DFT results

| Formula | Space group | Case | experiment | Method | Result |
|---|---|---|---|---|---|
| ZnGa2GeN4 | I-42m | temperature: 300 | - | Boltzmann equation in the hybrid HSE06 | κ_l,avg (HSE06, T = 300 K) 90.2 W/mK; lowest principal lattice thermal conductivity (LTC) at 300 K from an HSE06 phonon BTE calculation 88.89 W/mK; max/min LTC anisotropy at 300 K (DFT-HSE06 + BTE) 1.04; average phonon broadening relative to mode frequency at 300 K from the BTE with the HSE06 hybrid functional 0.39 %; κ_C/(κ_P + κ_C) at 300 K (phonon BTE, HSE06) 0.20 % |
| Sb2TeO8 | P21/c | - | - | DFT-HSE06 | theoretical band gap 2.44 eV |
| TiV2Pt6 | Immm | - | - | DFT-r2SCAN | mean atomic volume 14.8 A^3/atom |
| LuIrSi3 | I4mm | (112) face | - | DFT-r2SCAN | specific surface energy 1.35 J/m² |
| bismuth(III) oxide | Fd-3m | - | Bi2O3 (monoclinic, P21/c): refractive index 2.45 (at 589 nm, only one index listed) | r²SCAN, of the electrons alone, at long wavelengths | birefringence δ 0.000; refraction index 2.214 |
| Ba16GeO17 | P21/m | gap: HSE06, wavelength: 589, thickness: 500 | - | r²SCAN+rVV10 | theoretical Kane energy at the minimum direct band gap 2.83 eV |
| ordered Mg0.75Hg0.25Te | P-43m | - | - | HSEsol | E_form -0.82 eV per atom |
| YBeB | P-6m2 | - | - | DFT-r2SCAN | E_form -0.25 eV per atom |
| LuHfN2 | I41/amd | spin-orbit: if heavy | - | Eliashberg theory (on r²SCAN's linear response, with PBEsol's spin-orbit correction) | isotropic Eliashberg T_c 3.2 K; anisotropic Eliashberg T_c (r2SCAN, with any spin-orbit correction) 3.4 K; λ_e-ph 0.55; r2SCAN logarithmically averaged phonon energy ħω_log, with the spin-orbit coupling correction if any 29.2 meV; linear specific heat coefficient γ_el (r2SCAN, incl. any SOC correction) 3.18 mJ/(mol K²); clean-limit λ_L (r2SCAN, SOC-corrected where applicable) 37 nm |
| ZnGaSbTe | R3m | - | - | G0W0 with spin-orbit coupling | theoretical band gap 1.22 eV |
| RhGe | Pnma | spin-orbit: if heavy | - | DFT-r2SCAN | r2SCAN logarithmically averaged phonon energy ħω_log, with the spin-orbit coupling correction if any 11.1 meV; clean-limit λ_L (r2SCAN, SOC-corrected where applicable) 60 nm; clean-limit coherence length (r2SCAN, with any SOC correction) 190 nm; r2SCAN pairing gap variation over the Fermi surface, with spin-orbit correction if any 69 %; λ⟨ω²⟩ (r2SCAN, with any SOC correction) 150 meV²; defect-free depairing current density j_dp 15 MA/cm² |
| zircon-type lanthanum vanadate | - | - | - | r²SCAN+U | E_form -3.21 eV per atom |
| BaIr2As2 | I4/mmm | spin-orbit: if heavy | - | Eliashberg theory (on r²SCAN's linear response, with PBEsol's spin-orbit correction) | clean-limit coherence length (r2SCAN, with any SOC correction) 133 nm; r2SCAN pairing gap variation over the Fermi surface, with spin-orbit correction if any 35 %; λ⟨ω²⟩ (r2SCAN, with any SOC correction) 139 meV² |
| BaCa2Ge3O9 | P-1 | temperature: 300 | - | DFT-r2SCAN | highest directional κ_L at 300 K (r2SCAN) 2.58 W/mK; isotropic average of the lattice thermal conductivity tensor at 300 K without isotopic disorder (phonon Boltzmann equation, r2SCAN meta-GGA) 2.27 W/mK; four-phonon scattering fraction for heat-carrying modes at 300 K from the Boltzmann transport equation with r2SCAN 9.3 %; Λ at κ_cum/κ_L = 0.5 (r2SCAN phonon BTE, 300 K) 23.5 nm; lattice thermal conductivity along the a axis at 300 K from the Boltzmann transport equation with r2SCAN 2.12 W/mK; component of the lattice thermal conductivity tensor along b at 300 K (DFT-r2SCAN, BTE) 2.34 W/mK |
| KB3S5 | P1 | gap: G0W0, wavelength: 589, thickness: 500 | - | r²SCAN+rVV10 with independent particles and G0W0's gap, at long wavelengths | long-wavelength refractive index (IPA) 2.03; static birefringence Δn (IPA) 0.276 |
| IrGaSi6 | R-3 | - | - | DFT-r2SCAN | density 5.46 g/cm3; energy above the lowest-energy combination of other phases 90 meV per atom; cohesive energy 4.88 eV per atom |